Computed values

Compound	Space group	System	Method	Net moment [μB/atom]	experiment
CrGeTe2	P-3m1	(10-10) slab, 3.6 Å slab	LDA	0.99	-
L12 Ni3Pt	-	-	LDA	0.56	saturation moment per atom = 0.415 μB (Cu3Au type, 0 K, ordered state)
Co2Fe	-	thin (001)-oriented layer, ~8 Å thick ({0001} of the parent hexagonal lattice)	optB88-vdW	1.92	-
Ni2WTi	P4/mmm	-	PBE	0.00	-
CoRuGeSi	P2_1	-	r2SCAN	0.25	-
CrAgTe2	R3m	(11-20) slab, 6.2 Å slab	LDA	0.75	-
ZrCrRu2	P4/mmm	(110) surface, 6.7 Å film	RPBE	0.53	-
NiMnTe2	P-3m1	(10-10) slab, 7.0 Å slab	WC	0.87	-